Rb<sub>2</sub>CuVS<sub>4</sub> (Fddd), on the r2SCAN+rVV10 structure by r2SCANh → calculated electronic band gap 2.1 eV